DFT results

crystal; symmetry; system; method; remark; result
CGe12Si3; P3m1, no. 156; -; DFT (r2SCAN); without LO-TO splitting; highest optical phonon frequency at Γ 645 cm^-1
wurtzite cadmium selenide; P63mc, no. 186; +2% biaxial (10-10) strain at constant perpendicular cell length; Stillinger-Weber (force field); -; "E(ε) − E(0) 8.599 meV atom⁻¹; average of the two in-plane principal stresses (tension taken as positive) 2.417 GPa"
AlPt2Ti3; P4/mmm, no. 123; -; hybrid DFT (HSE06); without LO-TO splitting; highest optical phonon frequency at Γ 325 cm^-1
Mg2Pb2SnS5; R3m; at 1 GPa; DFT-LDA; -; calculated electronic band gap 0.2 eV
PbSn3Co2; Fmm2, no. 42; -; DFT (r2SCAN); -; "electronic density of states near the Fermi level (within about 0.4 eV) 0.575 states/eV per atom; highest zone-center phonon frequency of the computed cell 205.8 cm^-1"
Be2GePbP4; I-4, no. 82; -; DFT (PBEsol); without LO-TO splitting; highest optical phonon frequency at Γ 623 cm^-1
HfLuNO2; I212121, no. 24; -; MACE-MPA-0 (machine-learned potential); -; bulk elastic modulus 193 GPa
ZrSr2Ba4O8; I4/mmm, no. 139; -; r2SCAN+D3(BJ); doubtful; harmonic average of the effective mass of holes over crystal directions 0.929 m_0
Ca2AgO6I; R3; +1.5% uniaxial strain along [1-100]; DFT (PBEsol); -; static dielectric constant ε0 9
NiCo3Si4; R3; -; DFT (r2SCAN); -; "elastic modulus C33 407.9 GPa; elastic modulus C44 110.6 GPa; νH 0.285; longitudinal sound speed in the polycrystalline material 7.665 km s⁻¹; aggregate shear-wave velocity VS 4.200 km s⁻¹; Debye temperature from elastic wave velocities 634.0 K"
ZnNiSc2; Amm2, no. 38; in the Y2NiZn lattice; hybrid DFT (HSE06); -; calculated electronic band gap 0.0 eV
barium hexafluorogermanate; Fm-3m, no. 225; -; DFT (PBEsol); without LO-TO splitting; highest optical phonon frequency at Γ 621 cm^-1